At the RPBE level, a single Cu atom adsorbed on the Co(0001) surface at 1/4 ML Cl coverage (remark: the same calculation in r2SCAN+rVV10 missed its lab check on metal adatoms; a lower site may have been missed; the added element's arrangement is assumed; one such structure, met by chance) shows a ΔE_ads relative to the free atom, after incorporation into or rearrangement of the surface of -2.379 eV.
At the r2SCAN+rVV10 level, an individual Os atom on an uncovered GaN(10-10) substrate (remark: this method missed its lab check on metal adatoms; functionals disagree on its spin; one such structure, met by chance) shows a ΔE_ads relative to the free atom, after incorporation into or rearrangement of the surface of -4.079 eV.
At the r2SCAN+rVV10 level, C/1T-HfS2 monolayer (single adatom) (remark: not checked against measurements; one such structure, met by chance) shows a ΔE_ads relative to the free atom, after incorporation into or rearrangement of the surface of -3.971 eV.